Calculated properties

Within SevenNet-l3i5+D3(BJ) (machine-learned potential), Ba2O6SnZr (P4/mmm, tetragonal) is found to have a Hill shear modulus of 93.07 GPa, a VRH-averaged elastic modulus E of 231.6 GPa, a second-order elastic constant C11 of 289.4 GPa, a second-order elastic constant C12 of 78.12 GPa, a second-order elastic constant C13 of 82.37 GPa and a second-order elastic constant C33 of 293.6 GPa.
AlAuS2 (R3m, rhombohedral) was studied in PET-OMat-S (machine-learned potential), where its Hill shear modulus equals 7.52 GPa, its VRH-averaged elastic modulus E equals 21.01 GPa, its second-order elastic constant C11 equals 108.7 GPa, its second-order elastic constant C12 equals 98.01 GPa, its second-order elastic constant C13 equals 5.41 GPa and its second-order elastic constant C33 equals 19.64 GPa.